[r2SCAN + Landauer transport] Σ41 (540)[001] symmetric tilt grain boundary in bcc Mo (remark: this method missed its lab check): specific resistance = 0.514 fΩ m², mean electron reflection probability = 37.6 %, Landauer conductance per area = 0.7311 ×10¹⁵ S/m²
[LAK + Landauer transport] junction of (111)-oriented fcc copper with (001)-oriented B20-phase RhSi, from bottom to top, interface supercell of 15:4 surface cells, strain no more than 2.4%, close-packed rows 6° off those of the crystal before (remark: the same calculation in r2SCAN missed its lab check on sharp joins of pure metals; an idealized interface; sensitive to the cell, as the crystal has few channels): specific resistance = 15.2 fΩ m², mean electron reflection probability (incident from the lower Cu) = 95.8 %, mean electron reflection probability (incident from the upper RhSi) = 47.0 %, Landauer conductance per area = 0.04691 ×10¹⁵ S/m²
[PBEsol + Landauer transport] 4 atomic planes of cubic (rock-salt) TaN(001) sandwiched between two fcc Cu(111) electrodes, bottom/middle/top, surface cell ratio 5:3:5, ε_max = 2.8%, in-plane rotation of close-packed rows between adjacent crystals 14° (lower interface), 14° (upper interface), leads co-oriented (remark: the same calculation in r2SCAN missed its lab check on sharp joins of pure metals; an idealized interface): specific resistance = 2.24 fΩ m², mean electron reflection probability = 71.3 %, Landauer conductance per area = 0.3189 ×10¹⁵ S/m²
[LAK + Landauer transport] Σ33 (714)[11-2] symmetric tilt grain boundary in bcc Nb (remark: the same calculation in r2SCAN missed its lab check): specific resistance = 0.618 fΩ m², mean electron reflection probability = 53.5 %, Landauer conductance per area = 0.8660 ×10¹⁵ S/m²
[PBEsol + Landauer transport] C54 TiSi2(001) / 4 atomic planes of bcc Mo(110) / C54 TiSi2(001) junction, bottom to top, 4:11:4 surface-cell matching, strain up to 2.6%, close-packed rows rotated by 13° then 13° from one crystal to the next, a < b < c (remark: the same calculation in r2SCAN missed its lab check on sharp joins of pure metals; an idealized interface): specific resistance = 2.59 fΩ m², mean electron reflection probability = 58.0 %, Landauer conductance per area = 0.2237 ×10¹⁵ S/m²
[r2SCAN + Landauer transport] bcc Mo(001) / Si-terminated fluorite CoSi2(001) junction, from bottom to top, interface supercell of 13:9 surface cells, strain no more than 0.4%, close-packed rows 34° off those of the crystal before (remark: this method missed its lab check on sharp joins of pure metals; an idealized interface; it has moments that may be an artifact): specific resistance = 3.41 fΩ m², mean electron reflection probability (incident from the lower Mo) = 81.9 %, mean electron reflection probability (incident from the upper CoSi2) = 70.9 %, Landauer conductance per area = 0.2243 ×10¹⁵ S/m²
[PBEsol + Landauer transport] asymmetric 10.9° tilt grain boundary about [0001], (1 -2 1 0)/(1 -3 2 0) in hcp Ru (remark: the same calculation in r2SCAN missed its lab check; a lower structure may exist; a form of nearly equal energy has another resistance): specific resistance = 0.355 fΩ m², mean electron reflection probability (incident from the (1 -2 1 0) grain) = 33.2 %, mean electron reflection probability (incident from the (1 -3 2 0) grain) = 34.9 %, Landauer conductance per area = 0.9586 ×10¹⁵ S/m²
[LAK + Landauer transport] Σ51 (117)[1-10] symmetric tilt grain boundary in fluorite NiSi2 (remark: the same calculation in r2SCAN missed its lab check on pure metals' clean boundaries; a lower structure may exist; may depend on the cell's size): specific resistance = 5.98 fΩ m², mean electron reflection probability = 75.0 %, Landauer conductance per area = 0.1253 ×10¹⁵ S/m²
[r2SCAN + Landauer transport] Ru(0001)/NiSi(010) junction between hcp Ru and MnP-type NiSi, from bottom to top, interface supercell of 13:3 surface cells, strain no more than 2.8%, close-packed rows 3° off those of the crystal before (remark: this method missed its lab check on sharp joins of pure metals; an idealized interface; a lower structure may exist): specific resistance = 1.71 fΩ m², mean electron reflection probability (incident from the lower Ru) = 79.6 %, mean electron reflection probability (incident from the upper NiSi) = 37.5 %, Landauer conductance per area = 0.3428 ×10¹⁵ S/m²
[r2SCAN + Landauer transport] hcp Ru(0001) / C49 HfSi2(001) junction, from bottom to top, interface supercell of 17:4 surface cells, strain no more than 1.8%, close-packed rows 11° off those of the crystal before (remark: this method missed its lab check on sharp joins of pure metals; an idealized interface; may not be converged): specific resistance = 3.44 fΩ m², mean electron reflection probability (incident from the lower Ru) = 88.1 %, mean electron reflection probability (incident from the upper HfSi2) = 50.5 %, Landauer conductance per area = 0.2013 ×10¹⁵ S/m²
[r2SCAN + Landauer transport] hcp Ru(0001) / melt-quenched Ti₃SiN₄ (thickness ≈ 10 Å) / hcp Ru(0001) trilayer, minimum-energy sample out of 3 small ones, bottom layer first, close-packed directions ∥ (remark: this method missed its lab check on sharp joins of pure metals; a learned potential made the glass): specific resistance = 7.24 fΩ m², mean electron reflection probability = 92.5 %, Landauer conductance per area = 0.1276 ×10¹⁵ S/m²
[LAK + Landauer transport] [1-100](11-22) symmetric tilt GB (tilt axis, then GB plane) in hcp Hf (remark: the same calculation in r2SCAN missed its lab check): specific resistance = 3.66 fΩ m², mean electron reflection probability = 65.4 %, Landauer conductance per area = 0.1787 ×10¹⁵ S/m²
[LAK + Landauer transport] asymmetric 61.9° grain boundary (1 -5 5)/(-7 -1 1) (Σ17) in CsCl-type ScAl (remark: the same calculation in r2SCAN missed its lab check on pure metals' clean boundaries; a lower structure may exist; may depend on the cell's size; may not be converged): specific resistance = 3.84 fΩ m², mean electron reflection probability (incident from the (1 -5 5) grain) = 59.1 %, mean electron reflection probability (incident from the (-7 -1 1) grain) = 58.7 %, Landauer conductance per area = 0.1533 ×10¹⁵ S/m²
[PBEsol + Landauer transport] Σ43 (335)[1-10] symmetric tilt grain boundary in rock-salt HfN (remark: the same calculation in r2SCAN missed its lab check on pure metals' clean boundaries): specific resistance = 2.29 fΩ m², mean electron reflection probability = 73.0 %, Landauer conductance per area = 0.3183 ×10¹⁵ S/m²
[PBEsol + Landauer transport] FCC Cu(111)–HCP Ru(0001) contact, from bottom to top, interface supercell of 13:12 surface cells, strain no more than 1.4%, close-packed rows 16° off those of the crystal before (remark: the same calculation in r2SCAN missed its lab check; an idealized interface): specific resistance = 1.06 fΩ m², mean electron reflection probability (incident from the lower Cu) = 50.0 %, mean electron reflection probability (incident from the upper Ru) = 67.7 %, Landauer conductance per area = 0.5548 ×10¹⁵ S/m²
[PBEsol + Landauer transport] asymmetric 50.1° grain boundary (2 -3 0)/(-2 8 -7) (Σ39) in fcc Cu (remark: the same calculation in r2SCAN missed its lab check; a lower structure may exist; a form of nearly equal energy has another resistance): specific resistance = 0.226 fΩ m², mean electron reflection probability = 20.9 %, Landauer conductance per area = 0.9217 ×10¹⁵ S/m²
[r2SCAN + Landauer transport] asymmetric 67° GB with boundary planes (-4 7 -1) and (1 -6 13) in MoSi₂ with the C11b structure (remark: this method missed its lab check on pure metals' clean boundaries; a form of nearly equal energy has another resistance; sensitive to the cell, as the crystal has few channels): specific resistance = 68.2 fΩ m², mean electron reflection probability (incident from the (-4 7 -1) grain) = 88.4 %, mean electron reflection probability (incident from the (1 -6 13) grain) = 90.4 %, Landauer conductance per area = 0.01310 ×10¹⁵ S/m²
[LAK + Landauer transport] Σ83 (119)[1-10] symmetric tilt grain boundary in fcc Au (remark: the same calculation in r2SCAN missed its lab check; may include another fault beside the boundary; a lower structure may exist; may depend on the cell's size): specific resistance = 0.135 fΩ m², mean electron reflection probability = 10.6 %, Landauer conductance per area = 0.7827 ×10¹⁵ S/m²
[r2SCAN + Landauer transport] hcp Ru(0001) / Hf-terminated CuAl2-type Hf2Si(110) junction, from bottom to top, interface supercell of 4:1 surface cells, strain no more than 2.3%, close-packed rows 27° off those of the crystal before (remark: this method missed its lab check on sharp joins of pure metals; an idealized interface; it has moments that may be an artifact): specific resistance = 5.36 fΩ m², mean electron reflection probability (incident from the lower Ru) = 92.1 %, mean electron reflection probability (incident from the upper Hf2Si) = 52.3 %, Landauer conductance per area = 0.1348 ×10¹⁵ S/m²
[PBEsol + Landauer transport] the (311) twin boundary in C54 TiSi2, with a the shortest axis and c the longest (remark: the same calculation in r2SCAN missed its lab check on pure metals' clean boundaries): specific resistance = 1.83 fΩ m², mean electron reflection probability = 54.8 %, Landauer conductance per area = 0.2995 ×10¹⁵ S/m²
[PBEsol + Landauer transport] bcc W(110) / D022 Al3Ti(112) junction, bottom → top, 12:3 surface cells, ε_max = 1.1%, close-packed rows ∥ (remark: the same calculation in r2SCAN missed its lab check on sharp joins of pure metals; an idealized interface): specific resistance = 2.10 fΩ m², mean electron reflection probability (incident from the lower W) = 69.7 %, mean electron reflection probability (incident from the upper Al3Ti) = 46.3 %, Landauer conductance per area = 0.2759 ×10¹⁵ S/m²
[LAK + Landauer transport] Σ39 (111) twist grain boundary in fcc Al (remark: the same calculation in r2SCAN missed its lab check): specific resistance = 0.309 fΩ m², mean electron reflection probability = 29.7 %, Landauer conductance per area = 0.9624 ×10¹⁵ S/m²
[r2SCAN + Landauer transport] C11b MoSi2(110) / CsCl-type RhAl(110) junction, from bottom to top, interface supercell of 8:11 surface cells, strain no more than 2.2%, close-packed rows 13° off those of the crystal before (remark: this method missed its lab check on sharp joins of pure metals; an idealized interface; sensitive to the cell, as the crystal has few channels): specific resistance = 15.9 fΩ m², mean electron reflection probability (incident from the lower MoSi2) = 58.0 %, mean electron reflection probability (incident from the upper RhAl) = 89.0 %, Landauer conductance per area = 0.04626 ×10¹⁵ S/m²
[LAK + Landauer transport] Σ37 (750)[001] symmetric tilt grain boundary in bcc W (remark: the same calculation in r2SCAN missed its lab check): specific resistance = 1.71 fΩ m², mean electron reflection probability = 55.2 %, Landauer conductance per area = 0.3223 ×10¹⁵ S/m²
[PBEsol + Landauer transport] Ru₂Al₃ grain boundary (Os₂Al₃ structure type, asymmetric, 90°, planes (1 0 -3)/(-5 3 6)) (remark: the same calculation in r2SCAN missed its lab check on pure metals' clean boundaries): specific resistance = 2.79 fΩ m², mean electron reflection probability (incident from the (1 0 -3) grain) = 53.9 %, mean electron reflection probability (incident from the (-5 3 6) grain) = 60.2 %, Landauer conductance per area = 0.2040 ×10¹⁵ S/m²
[PBEsol + Landauer transport] fcc Rh(111) / 4 atomic planes of Mo2N (fcc metal with ordered N in half of its octahedral holes)(001) / fcc Rh(111) junction, stacking sequence from the bottom, 15:5:15 surface-cell match, coherency strain at most 2.5%, relative azimuthal rotation of close-packed rows between neighbours 4° then 4°, twin relationship between the leads (remark: the same calculation in r2SCAN missed its lab check on sharp joins of pure metals; an idealized interface): specific resistance = 2.20 fΩ m², mean electron reflection probability = 83.1 %, Landauer conductance per area = 0.3779 ×10¹⁵ S/m²
[PBEsol + spin-orbit coupling + Landauer transport] Σ65 (810)[001] symmetric tilt grain boundary in fcc Ir (remark: the same calculation in r2SCAN missed its lab check): specific resistance = 0.443 fΩ m², mean electron reflection probability = 46.1 %, Landauer conductance per area = 1.039 ×10¹⁵ S/m²
[LAK + Landauer transport] the fcc Al(111) / CsCl-type NiAl(110) junction, listed from the bottom up, matched at 10:6 surface cells, strained by up to 0.7%, each crystal's close-packed rows turned from the last one's by 19° (remark: the same calculation in r2SCAN missed its lab check on sharp joins of pure metals; an idealized interface): specific resistance = 0.636 fΩ m², mean electron reflection probability (incident from the lower Al) = 50.8 %, mean electron reflection probability (incident from the upper NiAl) = 34.8 %, Landauer conductance per area = 0.6730 ×10¹⁵ S/m²
[r2SCAN + Landauer transport] fcc Cu(111) / AlAu2-terminated P21/m AuAl(101) junction, from bottom to top, interface supercell of 11:2 surface cells, strain no more than 2.1%, close-packed rows 7° off those of the crystal before (remark: this method missed its lab check on sharp joins of pure metals; an idealized interface): specific resistance = 0.923 fΩ m², mean electron reflection probability (incident from the lower Cu) = 59.9 %, mean electron reflection probability (incident from the upper AuAl) = 22.6 %, Landauer conductance per area = 0.4474 ×10¹⁵ S/m²
[LAK + Landauer transport] the fcc Ir(111) / about 20 Å of melt-quenched TaN / fcc Ir(111) junction, the lowest in energy of 3 small samples, listed from the bottom up, close-packed rows parallel, the two leads aligned (remark: the same calculation in r2SCAN missed its lab check on sharp joins of pure metals; a learned potential made the glass): specific resistance = 9.96 fΩ m², mean electron reflection probability = 94.9 %, Landauer conductance per area = 0.09527 ×10¹⁵ S/m²
[PBEsol + Landauer transport] Σ3 (110) twist grain boundary in rock-salt TiN (remark: the same calculation in r2SCAN missed its lab check on pure metals' clean boundaries): specific resistance = 2.77 fΩ m², mean electron reflection probability = 77.7 %, Landauer conductance per area = 0.2806 ×10¹⁵ S/m²
[r2SCAN + Landauer transport] the asymmetric 81° grain boundary (-5 -3 -2)/(1 -3 6) in MnP-type RhSi (remark: this method missed its lab check on pure metals' clean boundaries; may not be converged): specific resistance = 5.93 fΩ m², mean electron reflection probability (incident from the (-5 -3 -2) grain) = 65.1 %, mean electron reflection probability (incident from the (1 -3 6) grain) = 68.0 %, Landauer conductance per area = 0.1122 ×10¹⁵ S/m²